First-principles data

| formula | symmetry | case | functional | remark | static relative permittivity |
|---|---|---|---|---|---|
| AlB$_4$N$_5$ | I$\bar{4}$, No. 82 | - | DFT-PBEsol | - | 8.2 |
| ScAl$_5$N$_6$ | P31m, No. 157 | - | DFT-PBEsol | - | 10.1 |
| K4Br2IClF4 | Amm2 | - | DFT-PBEsol | - | 8.4 |
| SrAlInSnO$_6$ | R3, No. 146 | biaxial ε$_∥$ = +2%, (11$\bar{2}$0) plane | DFT-PBEsol | - | 10.3 |
| Ba$_2$ZrTiO$_6$ | Fm$\bar{3}$m, No. 225 | - | DFT-PBEsol | - | 115.7 |
| PdPbBr$_6$ | R$\bar{3}$m, No. 166 | - | DFT-r2SCAN | doubtful | 15.3 |
| Ca$_2$SSe | R$\bar{3}$m, No. 166 | biaxial ε$_∥$ = -1.5%, (0001) plane | DFT-PBEsol | - | 11.6 |
| BaIn$_2$TeSe$_3$ | C2, No. 5 | - | DFT-PBEsol | - | 12.7 |